glassy Ga2O3, Ga atom (bonded to 4 O; 3.74 Å from the defect) at an O vacancy (charge +2; the missing O was bonded to 3 Ga; nearest metals Ga at 1.6 Å, Ga at 2.5 Å, Ga at 2.7 Å, Ga at 3.2 Å and Ga at 3.3 Å)
functional: r2SCAN meta-GGA
remark: such values missed their lab check; a learned potential made the glass
⁷¹Ga quadrupole coupling constant (C_Q): -11.0 MHz
quadrupolar asymmetry parameter η_Q: 0.58

amorphous ternary oxide containing indium and gallium in a mole ratio of 1 to 2, Ga atom (bonded to 5 O; 2.36 Å from the defect) at interstitial H (charge -1; as a hydroxyl; nearest metals Ga at 2.4 Å, In at 2.8 Å, Ga at 2.9 Å, Ga at 3.1 Å and Ga at 3.4 Å)
functional: LAK on r²SCAN geometries
remark: such values missed their lab check; a learned potential made the glass; metals trap two of the electrons, and in HSE06 such forms are almost never as stable as charge +1
⁷¹Ga quadrupole coupling constant (C_Q): 17.5 MHz

amorphous ternary oxide containing indium and gallium in a mole ratio of 1 to 5, Ga atom (bonded to 4 O; 3.50 Å from the defect) at an O vacancy (charge +2; the missing O was bonded to 3 Ga; nearest metals Ga at 1.8 Å, Ga at 1.9 Å, Ga at 3.3 Å, Ga at 3.5 Å and Ga at 3.6 Å)
functional: HSE06 on r²SCAN geometries
remark: such values missed their lab check; a learned potential made the glass; includes a lasting rearrangement of the glass
⁷¹Ga quadrupole coupling constant (C_Q): 27.2 MHz

amorphous ternary oxide containing gallium and zinc in a mole ratio of 5 to 1, Ga atom (bonded to 5 O at 1.84 to 2.12 Å), defect-free, quenched sample 5
functional: r²SCAN with semicore states
remark: such values missed their lab check; a learned potential made the glass
⁷¹Ga quadrupole coupling constant (C_Q): -25.1 MHz